{"formula": "Co2HfSiGe", "sg": "Cmcm, #63", "xc": "HISS+SOC", "remark": "doubtful: it includes the strain energy of another functional's geometry", "ΔH_mix relative to Co2HfSi2 (I4/mmm) and Co2HfGe2 (I4/mmm) [meV per atom]": 0.382}
{"formula": "Co4Hf2Si3Ge", "sg": "Amm2, #38", "xc": "optB88-vdW", "remark": "doubtful: it includes the strain energy of another functional's geometry", "ΔH_mix relative to Co2HfSi2 (I4/mmm) and Co2HfGe2 (I4/mmm) [meV per atom]": 0.921}